Calculated properties

Crystal & Symmetry & System & expt. & Theory & Calculated smallest direct gap [eV] \\
\hline
triclinic C$_{5}$H$_{4}$As$_{2}$O$_{3}$Se$_{2}$ & P$\bar{1}$, No. 2 & external pressure of 2 GPa & - & HSE06+D3 & 2.168 \\
alpha-zinc pyrovanadate & - & - & - & HSE06 & 4.103 \\
tetragonal Rb$_{2}$CsNbO$_{4}$ & I$\bar{4}$2m, No. 121 & - & - & evGW0@r²SCAN & 5.466 \\
rutile germania & - & - & band gap = 4.68 eV (rutile) & PBE0@PBE & 4.179 \\
rhombohedral C$_{5}$N$_{4}$ & R3c, No. 161 & external pressure of 2 GPa & - & r²SCAN+D3(BJ) & 5.778 \\
9R perovskite barium metasilicate & - & (0001) in-plane biaxial strain of -1.5% & - & HSE03 & 5.774 \\
hexagonal CaMgGe & P$\bar{6}$2m, No. 189 & - & - & SOGGA11 & 0.199 \\
C16H22O8 & P-1 & at 1 GPa & - & DD-r²SCANH & 5.582 \\
C2Cl16Si6 & P-1 & - & - & HSE06+D3 & 6.031 \\
orthorhombic GaBPAs & Pmm2, No. 25 & - & - & HSE06 & 1.114 \\
orthorhombic C$_{4}$H$_{6}$N$_{2}$Te$_{2}$Ge & Pmmn, No. 59 & - & - & r²SCAN+D3(BJ) & 2.965 \\
KNa4Br5 & Immm & - & - & HSE06 & 5.256 \\
Na2SrSiSe4 & I-42m & - & - & MS2 & 2.888 \\
triclinic C$_{14}$H$_{14}$N$_{4}$O$_{6}$ & P$\bar{1}$, No. 2 & external pressure of 6 GPa & - & HSE06+D3(BJ) & 3.599 \\
tetragonal Sr$_{4}$Zr$_{3}$HfO$_{12}$ & P4/mmm, No. 123 & external pressure of 2 GPa & - & PBEsol & 3.613 \\
monoclinic PbBi$_{2}$Te$_{2}$Se$_{2}$ & P2/m, No. 10 & +1.5% [100] uniaxial strain & - & HSE06 & 0.864 \\